Simulation summary

PBE0-D3(BJ) on r2SCAN+rVV10 geometries predicts that the reaction Se-Se + CH3OH → Se-OCH3 + H-Se of one molecule with one Se-Se bond in GeSe₂ in the amorphous state (at one 2.38 Å bond picked for a low transition state, with the attacked Se bonded to 1 Ge and 1 Se, and the leaving Se to 1 Ge and 1 Se at an angle of 96° to the bond) (remark: not checked against measurements; a learned potential made the glass; counted from a lower form of the glass) has a ΔE(free molecule + empty glass → pre-reaction complex) of -0.66 eV. DD-PBE0 on HSE06 geometries predicts that B on Ga's site next to a vacancy of Ga in zinc-blende GaAs [F-43m] (charge -2, spin 1/2, about Cs symmetry, nucleus: Ga with 4 As at 2.44 to 2.50 Å, 2.5 Å from the atom with the most spin, mean of 2 alike) (remark: the isotropic part lacks core polarization) has a ⁶⁹Ga isotropic hyperfine coupling of -32.2 MHz and an anisotropic part (A∥ − a_iso)/2 of the ⁶⁹Ga hyperfine interaction of 3.53 MHz. HSE06-D3(BJ)//r2SCAN+rVV10 predicts that the reaction O-H* + O-Pd(acac)* → (O)2Pd* + Hacac (later ligand exchange; following O-H* + Pd(acac)2 → O-Pd(acac)* + Hacac; the grafted Pd is bonded to one O and one OH of the surface) on amorphous SiO₂ with a surface OH density of 4.1 nm⁻² (1.45 nm² cell) (remark: not checked against measurements; may be largely strain; one patch of a glass that a learned potential made; the initial surface has a lower form) has an energy of the separated products relative to the initial state of 3.42 eV and a ΔE to the adsorbed products (before desorption) of 0.76 eV. HSE gives a substitutional Ga impurity at the Mg site paired with a Mg vacancy in magnesia (MgO) [Fm-3m] (in its lowest form at each charge) (remark: not checked against measurements) a charge-state transition level (-1/0) referenced to the VBM of 0.73 eV, a pressure coefficient of the (0/-1) charge transition level with respect to the valence band edge of 4 meV/GPa and a linear pressure coefficient of E_CBM − ε(0/-1) of 60 meV/GPa.